First-principles data

Task: estimate the rSCAN result for B1 cesium fluoride.
Answer: hole eff. mass (directional harmonic avg.) 1.954 mₑ

Q: What does RPBE give for BaSrZr₂O₆ (space group Fm3̄m) (remark: doubtful)?
A: The hole eff. mass (directional harmonic avg.) is 1.325 mₑ.